Calculated properties

We ran r2SCAN+D3(BJ) on a neutral In vacancy defect (next to 4 As) in orthorhombic ordered In0.75Ga0.25As0.75Sb0.25 [Amm2] (32-atom cell, from the pure elements) (remark: doubtful: it includes the strain energy of another functional's geometry) and found that its ΔEf is 3.84 eV. When a neutral Sb vacancy (site 5 of 6) in Ga2Al2AsSb3 [Cm] (48-atom cell, from the pure elements) is calculated with HSE (remark: doubtful: it includes the strain energy of another functional's geometry), the ΔEf is 3.61 eV. We ran PET-OMat-S (machine-learned potential) on a neutral Ag antisite on the Al site (next to 2 Ag and 10 Cu) in orthorhombic Ag2 Al3 Cu7 [Imm2] (36-atom cell, from the pure elements) and found that its ΔEf is 0.92 eV. We ran DFT-LDA on a neutral Zn vacancy defect in cubic ordered Mg0.25Zn0.75Se [P-43m] (32-atom cell, from the pure elements) (remark: doubtful: it includes the strain energy of another functional's geometry) and found that its ΔEf is 3.65 eV. When a neutral Pu vacancy defect in hexagonal plutonium(III) chloride [P63/m] (24-atom cell, Pu-rich) is calculated with GGA-PBEsol (remark: doubtful), the ΔEf is 6.67 eV. When a neutral F vacancy in SrVZnF6 [P312] (27-atom cell, from the pure elements) is calculated with BLYP (remark: doubtful: it includes the strain energy of another functional's geometry), the ΔEf is 4.72 eV. We ran GGA-PBEsol on a neutral S antisite on the Ag site in tetragonal Ag1 Cu1 P1 S4 [I-4] (35-atom cell, from the pure elements) and found that its ΔEf is 1.28 eV. We ran r²SCAN on a neutral Ru antisite on the Au site in tetragonal Au1 Ru1 Zn2 [P4/mmm] (32-atom cell, from the pure elements) and found that its ΔEf is 1.96 eV.